Calculations on trigonal BiGaO4 [P3_121] ((0001) plane strained biaxially by -1.5%) with SevenNet-l3i5+D3(BJ) (machine-learned potential) yield an energy relative to the unstrained structure of 0.650 meV per atom and an average in-plane stress (tensile positive) of -0.469 GPa.
Calculations on monoclinic ordered Mg0.5Zn0.5O [Cm] ((001) plane strained biaxially by +3%) with rigid-ion Morse (force field) yield an energy relative to the unstrained structure of 9.581 meV per atom and an average in-plane stress (tensile positive) of 4.222 GPa.